Simulation summary

We ran DFT-HSE06 on trigonal LiSrPuCl6 (P-31c, #163) and found that its calculated least direct gap is 3.68 eV.
When triclinic Ga3V8Mo4S24 (P1, #1) is calculated with r²SCAN shifted to the HSE06 gap, the refractive index at long wavelengths is 3.29, the electronic permittivity is 10.8, the refractive index at 589 nm is 3.88, the birefringence at long wavelengths is 0.078, the birefringence at 589 nm is 0.412 and the onset of direct absorption at 1 per μm is 1.27 eV.
When trigonal K3Ca2VF9 (P-3m1, #164) is calculated with r²SCAN+U, the magnetisation is 0.14 T.
When tetragonal VRhPtZn (P4mm, #99) is calculated with DFT-r2SCAN, the plasma frequency is 4.12 eV, the rms Fermi velocity is 4.85 ×10⁵ m/s, the resistivity times mean free path is 15.4 ×10⁻¹⁶ Ω m², the lowest plasma frequency is 3.23 eV, the highest plasma frequency is 4.50 eV and the resistivity times mean free path along best axis is 12.8 ×10⁻¹⁶ Ω m².
When monoclinic FeIr2 (Cm, #8) is calculated with DFT-r2SCAN, the bulk modulus is 290 GPa.
We ran DFT-r2SCAN on cubic AgGa7 (Fm-3m, #225) and found that its interband ε2 (0.5 eV) is 176, its interband ε2 (0.75 eV) is 125, its interband ε2 (1 eV) is 75, its interband ε2 (1.25 eV) is 65, its interband ε2 (1.5 eV) is 50 and its interband ε2 (2 eV) is 20.
When Mo3Cr3Ge2 (Pmm2) is calculated with DFT-r2SCAN, the states at the Fermi level is 0.58 per eV per atom.
We ran DFT-r2SCAN on orthorhombic Hf4MnCo3 (Pmmm, #47) and found that its mean Bader charge (Hf) is 1.31 e, its mean Bader charge (Mn) is -1.20 e and its mean Bader charge (Co) is -1.35 e.
When rhombohedral CdAt2 (R-3m, #166) is calculated with r²SCAN+rVV10, the energy above hull is 0.0 meV/atom, the density is 7.61 g/cm³ and the formation energy with spin-orbit coupling is -0.428 eV/atom.
Measurements on TeO2 (paratellurite, P41212) find a refractive index of 2.2597 (single crystal, at 632.8 nm, in the basal plane). When monoclinic TeO2 (C2, #5) is calculated with r²SCAN shifted to the HSE06 gap, the refractive index at 589 nm (along b) is 2.03, the refractive index at 589 nm (at 35° from a) is 2.16 and the refractive index at 589 nm (at 40° from c) is 2.30.
We ran DFT-r2SCAN on cubic IrPtCuGa (F-43m, #216) and found that its mean Bader basin volume (Ir) is 17.4 Å³, its mean Bader basin volume (Pt) is 17.3 Å³, its mean Bader basin volume (Cu) is 9.7 Å³ and its mean Bader basin volume (Ga) is 9.8 Å³.
When monoclinic BiCoPaO5 (C2/c, #15) is calculated with r²SCAN+U shifted to the HSE06 gap, the calculated onset above band gap is 0.30 eV, the onset of direct absorption at 10 per μm is 4.02 eV, the direct absorption at 589 nm is 0.00 per μm and the efficiency of an ideal solar cell 0.5 μm thick by direct absorption is 5.1 %.